DFT results

According to DFT-LDA, the (10-10) surface of Nb2C (space group P-3m1) (8.1 Å film) has a near-Fermi-level density of states (DOS, window half-width ≈ 0.2 eV) of 0.901 states/eV per atom.
According to GGA-PBEsol, the Ti$_2$TaNb$_3$ (0 0 1) surface (space group P-1) (d$_{slab}$ = 13.8 Å) has a γ$_{surf}$ of 2.30 J m-2.
At the r²SCAN level, the Ca$_2$LaBiO$_6$ (11-20) surface (space group R-3) (d$_{slab}$ = 12.0 Å) shows an electron affinity (EA) of 3.66 eV.
At the r2SCAN+D3(BJ) level, titanium disulphide (space group R3m) shows a cell length a of 3.329 Å, a lattice parameter c of 17.92 Å, a density of 3.243 g/cm^3, an avg. NN distance r$_{NN}$ of 2.434 Å and an average interlayer spacing of 5.973 Å. In experiments on TiS2 (C6, P-3m1), the density is 3.27 g/cm³.
At the optB88-vdW level, Hf substituting for Sc in ScGe2 (space group C2/c) (1 in 10) (remark: doubtful: it includes the strain energy of another functional's geometry) shows a substitution energy of 0.30 eV.
At the optB86b-vdW level, tin at the gallium position in CaPtPdGa$_2$ (space group I-4m2) (1 in every 10 substituted) (remark: doubtful: it includes the strain energy of another functional's geometry) shows a substitution energy of 0.45 eV.
According to HSE, the Ti$_2$Ga (0 0 1) surface (space group Cmcm) (d$_{slab}$ = 9.1 Å) (remark: doubtful: it includes the strain energy of another functional's geometry) has a γ$_{surf}$ of 2.07 J m-2.
According to r²SCAN, Ta$_3$Ru$_4$Ga (space group C2/m) has a calculated VBM–CBM gap of 0.00 eV.
According to BEEF-vdW, aluminum at the germanium position (site 1 of 2) in Hf$_3$Ge$_3$N$_8$ (space group C2) (1 in every 6 substituted) (remark: doubtful: it includes the strain energy of another functional's geometry) has a substitution energy of -1.49 eV.
At the rVV10 level, VWIrRh5 (space group Amm2) (remark: doubtful: it includes the strain energy of another functional's geometry) shows a heat of formation of -0.31 eV atom⁻¹.
At the r2SCAN+D3(BJ) level, V substituting for Pt in Zr2PtS6 (space group P-3m1) (1 in 4) shows a substitution energy of -0.66 eV.
According to PET-MAD-S 1.6 (machine-learned potential), YPtGa4 (space group Cmcm) (remark: without LO-TO splitting) has a highest phonon wavenumber at q = 0 (without LO–TO splitting) of 248 1/cm.
According to SevenNet-0 (machine-learned potential), a neutral vacancy on the oxygen sublattice (next to 3 Ga and 1 In) in In$_2$Ga$_2$SnO$_8$ (space group C2/m) (vs. pure elements, 39 atoms/cell) (remark: doubtful: it relaxed to a cell whose proportions differ from the given one's by over 8%) has a defect formation enthalpy ΔH$_f$ of 3.23 eV.
According to GGA-PBEsol, a (001) thin film of ZrTaSi (≈7-Å-thick layer, indices in the ordered crystal's lattice basis) has a workfunction of 3.25 eV.
According to HLE17, the In$_2$TeS$_4$ (1 0 0) surface (space group I4/m) (d$_{slab}$ = 7.3 Å) has an E$_{vac}$ − E$_{VBM}$ of 7.35 eV.
According to GGA-PBEsol, a neutral vacancy on the germanium sublattice (site 1 of 2) in a sheet of SnGeSe$_2$ (calculated in a cell of 32 atoms) (remark: doubtful) has a net spin magnetisation per cell of 0.482 Bohr magnetons and a maximum atom-resolved spin moment of 0.091 Bohr magnetons.
According to GGA-PBEsol, Ca$_5$Ga (space group P4/mmm) has a near-Fermi-level density of states (DOS, window half-width ≈ 0.2 eV) of 0.963 states/eV per atom.
According to DFT-LDA, the (10-11) surface of ScAl2Si2 (space group P-3m1) (9.3 Å film) (remark: doubtful: it includes the strain energy of another functional's geometry) has a γ$_{surf}$ of 0.99 J m-2.
At the GGA-PBEsol level, platinum at the nickel position (8-fold site) in YbNi$_5$ (space group P6/mmm) (1 in every 30 substituted) shows a substitution energy of -0.72 eV.
According to PET-OMat-S (machine-learned potential), a neutral Sb interstitial in CdSnAsSb (space group I212121) (32-atom cell, from the pure elements) has a defect formation enthalpy ΔH$_f$ of 1.99 eV.
According to GGA-PBEsol, Hf2CuNi5 (space group Pmm2) has a calculated VBM–CBM gap of 0.00 eV.
According to r2SCAN+rVV10, MgNi$_6$In$_5$ (space group C2/m) (remark: doubtful: it includes the strain energy of another functional's geometry) has a heat of formation of -0.15 eV atom⁻¹.
At the HSE level, Sn substituting for Mg in antifluorite Mg2Ge (space group Fm-3m) (1 in 32) (remark: doubtful: it includes the strain energy of another functional's geometry) shows a substitution energy of 1.78 eV.
At the r²SCAN level, a neutral vacancy on the calcium sublattice in CaB$_2$NbO$_6$ (space group R-3) (calculated in a cell of 40 atoms) shows a near-Fermi-level density of states (DOS, window half-width ≈ 0.4 eV) of 0.471 states/eV per atom.